When a (110) film of RhCo (about 9 Å thick ({100} on the underlying cubic axes), with Ni for the outermost Co) is calculated with DFT-PBEsol, the avg. NN distance rNN is 2.505 Å, the distance between the outermost atomic planes is 7.367 Å and the substituent–host NN distance in the slab is 2.473 Å.

When WVO5 (P4/n, no. 85) is calculated with DFT-PBEsol, the crystallographic density Dx is 5.463 g cm⁻³, the avg. NN distance rNN is 1.736 Å, the cell length a is 6.618 Å, the c-axis lattice parameter is 4.368 Å and the mean separation ⟨d⟩ between tungsten and its 4 closest neighbors is 1.787 Å.

In experiments on bulk PtTa (phase not stated), the band gap is 0 eV (a metal, no gap). We ran DFT-PBEsol on the (110) PtTa surface (Cmcm, no. 63) (film 8.1 angstroms in thickness) and found that its calculated band gap is 0.0 eV.

When AlNiSc (P-62m, no. 189) is calculated with DFT-PBEsol, the V/N is 15 A^3/atom.

We ran DFT-PBEsol on ZrY5Sb6 (C2/m, no. 12) and found that its ΘD (elastic) is 275.9 K.

When the (101) Cu5AgPt4 surface (P4/mmm, no. 123) (film 5.4 angstroms in thickness) is calculated with DFT-PBEsol, the γ_surf is 2.0 J/m2.

When CaPd4Ga6 (P-6m2) is calculated with HISS, the V/N is 17 A^3/atom.

We ran DFT (LDA) on the In(Mg) defect in SnTi2Mg (P4/mmm, no. 123) (site fraction 1/8) (remark: doubtful: it includes the strain energy of another functional's geometry) and found that its substitution energy E_sub is -0.4 eV.

We ran DFT (r2SCAN) on Y8C3NSe4 (R-3m, no. 166) and found that its electronic density of states near the Fermi level (within about 0.4 eV) is 0.167 states/eV per atom.

When HfZr2Ru3 (P-3m1) is calculated with r2SCAN+rVV10+SOC, the electronic density of states near the Fermi level (within about 0.4 eV) is 0.275 states/eV per atom.

We ran DFT-PBEsol on the O(N) defect (site 5 of 5) in AlIn4N5 (R3m, no. 160) (site fraction 1/15) (remark: doubtful) and found that its substitution energy E_sub is -2.3 eV.

When the (001) Y3Te2Se surface (I4/mmm, no. 139) (film 9.1 angstroms in thickness) is calculated with r2SCAN+SOC, the electronic density of states near the Fermi level (within about 0.2 eV) is 0.382 states/eV per atom.

When the (11-20) TiHf3P4 surface (P3m1, no. 156) (film 5.4 angstroms in thickness) is calculated with DFT (r2SCAN), the electronic density of states near the Fermi level (within about 0.2 eV) is 0.416 states/eV per atom.

When the Sb(Sn) defect in Pt2SnS4Se2 (P3m1, no. 156) (site fraction 1/4) is calculated with optB86b-vdW, the calculated energy of the lowest unoccupied state relative to the highest occupied state is 0.000 eV.

When the (100) surface of Cd2Zn3S3Se2 (Imm2) (6.0 Å film) is calculated with WC, the calculated band gap is 2.0 eV.

When the (100) CoCeGe3 surface (I4mm, no. 107) (film 10.6 angstroms in thickness) is calculated with DFT-PBEsol, the avg. NN distance rNN is 2.428 Å, the separation of the film's two opposite outermost atomic planes is 8.765 Å and the minimum interatomic distance is 2.220 Å.

We ran hybrid DFT (HSE06) on the Mo(Ta) defect in Ta2Si (I4/mcm, no. 140) (site fraction 1/16) and found that its electronic density of states near the Fermi level (within about 0.4 eV) is 0.438 states/eV per atom.

We ran DFT (r2SCAN) on a neutral Zr vacancy (site 1 of 2) in Zr4SnC2Sb (P-6m2) (32-atom cell) and found that its mean outward relaxation of the nearest neighbours around the defect is 0.134 Å and its maximum host-atom displacement is 0.134 Å.

We ran r2SCAN+SOC on the (10-10) ScYSe2 surface (P-3m1, no. 164) (film 9.9 angstroms in thickness) and found that its γ_surf is 0.8 J/m2.

We ran DFT-PBEsol on TiRu4Ge3 (Pmmm) and found that its V/N is 14 A^3/atom.

When the (11-20) Zr2HfN surface (R-3m, no. 166) (film 9.6 angstroms in thickness) is calculated with HLE17, the electronic density of states near the Fermi level (within about 0.2 eV) is 1.085 states/eV per atom.

We ran DFT (r2SCAN) on Ba2P (Cmce) and found that its electronic density of states near the Fermi level (within about 0.4 eV) is 0.521 states/eV per atom.

When the neutral V(Y) defect in ZrY4N5 (I4/m, no. 87) (calculated in a cell of 30 atoms) is calculated with optB88-vdW, the electronic density of states near the Fermi level (within about 0.4 eV) is 0.048 states/eV per atom.

We ran DFT (r2SCAN) on the (10-10) Ga2Ni2ScLa surface (P-3m1, no. 164) (film 11.0 angstroms in thickness) and found that its γ_surf is 1.7 J/m2.

We ran hybrid DFT (HSE06) on Mg6S4TeSe (P1, no. 1) and found that its effective mass of electrons is 0.24 m_e.

When a neutral Si-on-Sn antisite in SnGeSi12 (R3m) (56-atom cell, from the pure elements) is calculated with MS-PBEl (remark: doubtful: it includes the strain energy of another functional's geometry), the formation energy E_f is -0.9 eV.

When the (100) VGdO4 surface (I41/amd, no. 141) (film 3.6 angstroms in thickness) is calculated with HSE12s, the ionization energy is 8.3 eV.

When CoRb2S2 (Ibam, no. 72) is calculated with DFT (r2SCAN) (remark: not the ground state), the electronic density of states near the Fermi level (within about 0.4 eV) is 0.055 states/eV per atom, the degree of spin polarisation around EF is -95.44 % and the highest spin magnetic moment among all atomic sites is 2.440 μ_B.

We ran hybrid DFT (HSE06) on the (100) BiZrY surface (I4/mmm, no. 139) (film 4.3 angstroms in thickness) and found that its calculated band gap is 0.0 eV.

We ran r2SCAN+D3(BJ) on the Ag(Zr) defect in ZrS3 (P21/m, no. 11) (12.5% Ag doping) and found that its net magnetic moment of the simulation cell (spin only) is 1 μ_B and its highest spin magnetic moment among all atomic sites is 0.172 μ_B.

When S substituting for Se in In3Se (R-3m) (1 in 7) is calculated with DFT (r2SCAN), the cell length a is 3.974 Å, the c-axis lattice parameter is 23.31 Å, the ⟨dNN⟩ (dopant site, 6-fold coordination) is 2.830 Å and the ΔV/V (per-atom volumes) is -0.754 %.

We ran DFT (r2SCAN) on a neutral W vacancy (site 3 of 3) in W3Si5C8 (Cm) (32-atom cell, from the pure elements) and found that its formation energy E_f is 1.1 eV.